First-principles data

* [CrF2(H2O)4]⁺(aq) + F⁻(aq) ⇌ [CrF3(H2O)3](aq) + H2O: r2SCAN-D4/SMD//B3LYP-D4 with 12 explicit outer waters (remark: the same calculation in ωB97M-V/SMD missed its lab check; the method's mean absolute error on like measurements is 1.9 log units) base-10 logarithm of the binding constant K at 25 °C 2.9
* V2AlC (P63/mmc), interstitial H, most stable site, H next to 3 V and 3 Al and 1 C, H taken from H2 gas: r2SCAN (remark: not checked against measurements) E_sol (no ZPE) 0.28 eV, E_sol (with ZPE) 0.32 eV